Computed values

## Sr2Lu2O5 (P4/mmm)
MS2 results
remark: doubtful
hole mass (harmonic mean over directions): 1.599 m_e

## BaSbS2F (P21/c)
r²SCAN+D3(BJ) results
hole mass (harmonic mean over directions): 2.421 m_e

## Pd4Pt3 (R3, #146)
r2SCAN results
computed band gap: 0.0 eV

## In4P4SeZn (R3m, #160), (0001) biaxial strain, ε∥ = +2.4%, ε⊥ = 0
LDA results
computed band gap: 0.3 eV

## alpha-silicon nitride, under +5.4% shear between [0001] and [11-20]
PBEsol results
energy relative to the unstrained cell: 11.85 meV/atom
shear stress: 6.697 GPa

## Ni3Ge4 (R-3m)
r2SCAN results
density: 7.727 g/cm³
mean distance to the nearest neighbour: 2.393 Å
lattice constant a: 3.748 Å
lattice constant c: 24.73 Å
mean distance from the Ni site to its 8 nearest neighbours: 2.437 Å

## Al5Ga3N7P (P3m1, #156), under +1.5% shear between [1-100] and [0001]
PBEsol results
density of states within about 0.4 eV of the Fermi level: 0.067 states/eV per atom
energy relative to the unstrained cell: 0.636 meV/atom
shear stress: 1.121 GPa

## Hf3MnPd12 (P4/mmm, #123), under +3% shear between [001] and [110]
PBEsol results
density of states within about 0.4 eV of the Fermi level: 0.373 states/eV per atom
spin polarisation near the Fermi level: 14.72 %
energy relative to the unstrained cell: 4.954 meV/atom
shear stress: 3.474 GPa